DFT results

Within ωB97M-V//PBE0-D3(BJ), the gas-phase reaction Hf(NMe2)2 → Hf(NMe2) + NMe2 (remark: not checked against measurements) is found to have a BDE at 298 K of 382.4 kJ/mol, a G(products) − G(reactants) at 298 K and 1 bar of 327 kJ/mol, a G(products) − G(reactants) at 500 K and 1 bar of 288 kJ/mol and a G(products) − G(reactants) at 700 K and 1 bar of 250 kJ/mol.

Within r2SCAN+rVV10, Sc-substituted GaN in the layered hexagonal phase, kept flat, with Sc at 50% cation-site occupancy (pinned to the wurtzite polymorph's (0001) surface mesh, biaxial in-plane strain of +1%, cation disorder from a single Ga₂₄Sc₂₄N₄₈ SQS) is found to have an effective coordination number around Ga of 3.5, a d_mean(Ga), bond length of 1.935 Å, an effective coordination number around Sc of 4.4, a d_mean(Sc), bond length of 2.093 Å, an effective coordination number around N of 3.8 and a d_mean(N), bond length of 2.008 Å.

The Zn_Ba defect in tetragonal perovskite barium titanate was studied in HSE06 (remark: the perfect host is probably unstable at 0 K), where its nearest-neighbor Zn-O distance (charge state +4) equals 1.95 Å, its off-center distance of the Zn dopant, charge state +4 equals 1.10 Å, its nearest-neighbor Zn-O distance (charge state +3) equals 2.00 Å, its off-center distance of the Zn dopant, charge state +3 equals 1.10 Å, its nearest-neighbor Zn-O distance (charge state +2) equals 2.01 Å and its off-center distance of the Zn dopant, charge state +2 equals 0.91 Å.

Within HSE06 on r2SCAN+rVV10 geometries, the antipolar Pbca phase of HfO₂ (epitaxial constraint: polar phase (001), biaxial strain -1%, orientation chosen by lowest energy for this phase) (remark: not checked against measurements) is found to have a theoretical electronic band gap of 6.08 eV.

H₂O₂ on rutile TiO₂(110) with a chlorinated surface of 2.6 terminal and 2.6 bridging Cl per nm² (coverage 0.87 per nm², reacted: split into OH (on Ti) and OH (on Cl), 1 O-O bond opened) was studied in r2SCAN+rVV10 (remark: not checked against measurements; depends on the slab's thickness; other products may be lower), where its adsorption energy with surface reaction, referenced to the gas-phase molecule (exothermic negative) equals -2.13 eV.

tetragonal (P42/nmc) Hf0.5Zr0.5O2 with Ce on 6.25% of the cation sites (clamped to the polar phase's (111) plane at -2% biaxial strain, in its own lowest orientation, one quasi-random Hf15Zr15Ce2O64 cell) was studied in HSE06 on r2SCAN+rVV10 geometries (remark: not checked against measurements; the tetragonal cell is distorted, and is tetragonal only on average), where its theoretical electronic band gap (counting any defect levels) equals 4.05 eV.

the vapor-phase elimination of atomic H from InHFCl to give InFCl was studied in B2GP-PLYP-D3(BJ)//ωB97X-D3(BJ) (remark: not checked against measurements), where its bond dissociation energy (BDE) at 0 K equals 2.78 eV.

the gas-phase dissociative ionization e⁻ + Mo(CO)3(PMe3) → Mo(CO)2(PMe3) + CO⁺ + 2 e⁻ was studied in PBE0-D3(BJ)//ωB97X-D3(BJ) (remark: not checked against measurements), where its minimum energy thermochemically required for the reaction at 0 K equals 16.02 eV.

tetragonal P42/nmc Hf₀.₅Zr₀.₅O₂ co-doped with Ga on 6.25% of cation sites and F on 3.12% of anion sites (0 GPa, Hf₁₅Zr₁₅Ga₂O₆₂F₂ quasirandom supercell, single configuration) was studied in r2SCAN+rVV10 (remark: not checked against measurements; the tetragonal cell is distorted, and is tetragonal only on average; the cell is held, and may deform if free), where its ⟨ε∞⟩ equals 4.79.

Within ωB97M-V//ωB97X-D3(BJ), gaseous RuMeF2 (name: difluoro(methyl)ruthenium) is found to have a ground-state multiplicity of 4.

Within ωB97M-V//ωB97X-D3(BJ), the electron-attachment-induced cleavage of vapor-phase HOCH₂CH₂OH into neutral HOCH₂CH₂O and the atomic hydrogen anion (parent molecule: ethylene glycol) (remark: not checked against measurements) is found to have a minimum energy thermochemically required for the reaction at 0 K of 3.62 eV.

Within HSE06, O interstitial in amorphous Ga-Zn-O (Ga:Zn = 1:1) (site of a peroxide dumbbell at defect charge 0, one O lying 1.91 Å from Ga and 2.00 Å from Zn, its partner 1.89 Å from Ga and 2.32 Å from Zn) (remark: a learned potential made the glass; not checked against measurements, and a related check on crystals missed; one site in one model) is found to have a (-2/0) thermodynamic transition level above the valence band edge of 1.44 eV.